Task: estimate the PBEsol result for a substitutional molybdenum impurity at the vanadium site (Mo_V) (8-fold site) in γ-LiV2O5 (1 of 8 replaced).
Answer: net spin magnetisation per cell 5 Bohr magnetons and maximum site-projected spin moment 1.094 Bohr magnetons

Q: What does r2SCAN give for a neutral La vacancy in rhombohedral LaOF (R-3m) (24-atom cell)?
A: The net spin magnetisation per cell is 3 Bohr magnetons and the maximum site-projected spin moment is 0.774 Bohr magnetons.

Q: What does PBEsol give for a substitutional cadmium impurity at the aluminum site (CdAl) in trigonal InGaAl2O6 (#164) (1 of 8 replaced)?
A: The net spin magnetisation per cell is 0.999 Bohr magnetons and the maximum site-projected spin moment is 0.216 Bohr magnetons.

Task: estimate the PBEsol result for a neutral copper-on-indium antisite defect (CuIn) in trigonal Cu2InAlO4 (#164) (calculated in a cell of 32 atoms) (remark: doubtful: the moment doesn't fit the electron count, so bands are partly filled on this k-mesh).
Answer: net spin magnetisation per cell 1.658 Bohr magnetons and maximum site-projected spin moment 0.686 Bohr magnetons

Task: estimate the LDA result for a substitutional phosphorus impurity at the oxygen site (PO) in hexagonal HCdOCl (#186) (1 of 8 replaced).
Answer: net spin magnetisation per cell 0.914 Bohr magnetons and maximum site-projected spin moment 0.211 Bohr magnetons

Q: What does LDA give for a substitutional nitrogen impurity at the oxygen site (NO) (site 4 of 4) in rhombohedral ordered Cd0.25Zn0.75O (#160) (25% N-doped) (remark: doubtful)?
A: The net spin magnetisation per cell is 0.118 Bohr magnetons and the maximum site-projected spin moment is 0.075 Bohr magnetons.

Q: What does revTPSS give for a substitutional arsenic impurity at the sulfur site (AsS) (site 1 of 2) in orthorhombic Mg4S2SeTe (#74) (1 of 8 replaced) (remark: doubtful)?
A: The net spin magnetisation per cell is 0.222 Bohr magnetons and the maximum site-projected spin moment is 0.065 Bohr magnetons.

Q: What does PBEsol give for a neutral vacancy on the hafnium sublattice (VHf) (site 1 of 2) in orthorhombic ordered Hf0.75Zr0.25O2 (#25) (calculated in a cell of 24 atoms) (remark: doubtful)?
A: The net spin magnetisation per cell is 4 Bohr magnetons.

Task: estimate the PBE result for a neutral vacancy on the calcium sublattice (VCa) in rhombohedral CaS (calcium sulfide) (#166) (32-atom supercell at +1.2% (111) epitaxial strain) (remark: doubtful: the moment doesn't fit the electron count, so bands are partly filled on this k-mesh).
Answer: net spin magnetisation per cell 1.458 Bohr magnetons and maximum site-projected spin moment 0.097 Bohr magnetons

Q: What does r2SCAN+rVV10 give for substitutional lithium (LiC) (site 1 of 2) in graphite (carbon) (#194) (3.57% Li-doped) (remark: doubtful: the cell's symmetry or starting geometry may have kept it from a lower structure)?
A: The net spin magnetisation per cell is 3 Bohr magnetons and the maximum site-projected spin moment is 0.481 Bohr magnetons.

Task: estimate the PBEsol result for a neutral vacancy on the gallium sublattice (VGa) (site 1 of 2) in trigonal InGaAlN3 (#156) (calculated in a cell of 36 atoms) (remark: doubtful: the moment doesn't fit the electron count, so bands are partly filled on this k-mesh).
Answer: net spin magnetisation per cell 2.186 Bohr magnetons and maximum site-projected spin moment 0.484 Bohr magnetons

Q: What does revPBE+D3(BJ) give for a substitutional nitrogen impurity at the oxygen site (NO) in hexagonal lithium peroxide (1 of 16 replaced)?
A: The net spin magnetisation per cell is 1 Bohr magnetons and the maximum site-projected spin moment is 0.587 Bohr magnetons.

Q: What does PBEsol give for a substitutional indium impurity at the tin site (InSn) (next to 1 Ge and 3 Si) in trigonal ordered Sn0.25Ge0.625Si0.125 (#156) (25% In-doped) (remark: doubtful: the smearing may have much effect on the result)?
A: The net spin magnetisation per cell is 0.170 Bohr magnetons and the maximum site-projected spin moment is 0.026 Bohr magnetons.

Q: What does PBEsol give for a substitutional cadmium impurity at the aluminum site (CdAl) (next to 1 Al and 3 S) in a sheet of ordered AlSe0.5S0.5 (12.5% Cd-doped) (remark: doubtful: the moment doesn't fit the electron count, so bands are partly filled on this k-mesh)?
A: The net spin magnetisation per cell is 0.875 Bohr magnetons and the maximum site-projected spin moment is 0.072 Bohr magnetons.

Task: estimate the PBEsol result for a substitutional antimony impurity at the tellurium site (SbTe) in a sheet of WTe2 (tungsten ditelluride) (12.5% Sb-doped, at an in-plane biaxial strain of +1%).
Answer: net spin magnetisation per cell 0.923 Bohr magnetons and maximum site-projected spin moment 0.116 Bohr magnetons

Q: What does PBEsol give for Ga substituting for C in dolomite CaMgC2O6 (R-3) (1 in 8)?
A: The net spin magnetisation per cell is 1 Bohr magnetons and the maximum site-projected spin moment is 0.152 Bohr magnetons.

Q: What does AM05 give for a neutral vacancy on the rubidium sublattice (VRb) in tetragonal Rb2KTaO8 (#121) (calculated in a cell of 24 atoms)?
A: The net spin magnetisation per cell is 0.999 Bohr magnetons and the maximum site-projected spin moment is 0.098 Bohr magnetons.

Task: estimate the PBE+D3(BJ) result for a substitutional indium impurity at the molybdenum site (InMo) in molybdenite (molybdenum disulfide) (#194) (doped at 1 in 8, biaxially strained by +1% in the (0001) plane) (remark: doubtful).
Answer: net spin magnetisation per cell 0.319 Bohr magnetons and maximum site-projected spin moment 0.045 Bohr magnetons

Q: What does PBE give for a substitutional bromine impurity at the sulfur site (BrS) in a sheet of InGaSSe (1 of 9 replaced) (remark: doubtful)?
A: The net spin magnetisation per cell is 0.484 Bohr magnetons and the maximum site-projected spin moment is 0.038 Bohr magnetons.

Task: estimate the PBE result for neutral hydrogen at an interstitial site (H_i) in trigonal GeSi5 (#156) (calculated in a cell of 24 atoms) (remark: doubtful: the moment doesn't fit the electron count, so bands are partly filled on this k-mesh).
Answer: net spin magnetisation per cell 0.667 Bohr magnetons and maximum site-projected spin moment 0.049 Bohr magnetons

Task: estimate the PBEsol result for a substitutional nitrogen impurity at the oxygen site (NO) (site 2 of 3) in θ-alumina (#12) (16.7% N-doped).
Answer: net spin magnetisation per cell 1 Bohr magnetons and maximum site-projected spin moment 0.520 Bohr magnetons

Q: What does LDA give for a neutral Te vacancy (next to 1 Cd and 3 Mn) in CdMnTe2 (Cm) (32-atom cell)?
A: The net spin magnetisation per cell is 0.000 Bohr magnetons and the maximum site-projected spin moment is 4.559 Bohr magnetons.

Task: estimate the r2SCAN result for a neutral vacancy on the germanium sublattice (VGe) in orthorhombic ordered Sn0.5Ge0.5O2 (#30) (calculated in a cell of 24 atoms).
Answer: net spin magnetisation per cell 4 Bohr magnetons and maximum site-projected spin moment 0.657 Bohr magnetons

Q: What does LAK give for a substitutional gold impurity at the nickel site (AuNi) in rhombohedral NiO (nickel oxide) (#166) (1 of 14 replaced)?
A: The net spin magnetisation per cell is 1 Bohr magnetons and the maximum site-projected spin moment is 1.589 Bohr magnetons.

Q: What does PBEsol give for B substituting for Ge (site 3 of 5) in SiGe5N8 (Pm) (1 in 10) (remark: doubtful: the moment doesn't fit the electron count, so bands are partly filled on this k-mesh)?
A: The net spin magnetisation per cell is 0.617 Bohr magnetons and the maximum site-projected spin moment is 0.134 Bohr magnetons.

Task: estimate the PBEsol result for Se substituting for S in MnS (R-3m) (1 in 14).
Answer: net spin magnetisation per cell 0.000 Bohr magnetons and maximum site-projected spin moment 3.946 Bohr magnetons

Task: estimate the LDA result for a substitutional bismuth impurity at the selenium site (BiSe) in orthorhombic Mg2Cd2SeTe3 (#38) (1 of 4 replaced) (remark: doubtful).
Answer: net spin magnetisation per cell 0.296 Bohr magnetons and maximum site-projected spin moment 0.127 Bohr magnetons

Q: What does PBEsol give for a substitutional bismuth impurity at the silicon site (BiSi) (site 2 of 2) in alpha-silicon nitride (#159) (1 of 12 replaced) (remark: doubtful)?
A: The net spin magnetisation per cell is 0.500 Bohr magnetons and the maximum site-projected spin moment is 0.084 Bohr magnetons.

Q: What does PBEsol give for a neutral vacancy on the hydrogen sublattice (VH) in tetragonal Sr2H2ClBr (#99) (calculated in a cell of 24 atoms)?
A: The net spin magnetisation per cell is 1 Bohr magnetons and the maximum site-projected spin moment is 0.041 Bohr magnetons.

Q: What does HSE06 give for Se substituting for As (next to 1 Ga and 3 In) in InGa2PAs2 (P3m1) (25% Se) (remark: doubtful)?
A: The net spin magnetisation per cell is 0.492 Bohr magnetons and the maximum site-projected spin moment is 0.070 Bohr magnetons.

Task: estimate the SCAN result for a substitutional cadmium impurity at the aluminum site (CdAl) in tetragonal AlB2N3 (#119) (1 of 5 replaced).
Answer: net spin magnetisation per cell 1 Bohr magnetons and maximum site-projected spin moment 0.124 Bohr magnetons

Task: estimate the PW91 result for a substitutional boron impurity at the carbon site (BC) in 3C-silicon carbide (1 of 16 replaced) (remark: doubtful).
Answer: net spin magnetisation per cell 0.334 Bohr magnetons and maximum site-projected spin moment 0.020 Bohr magnetons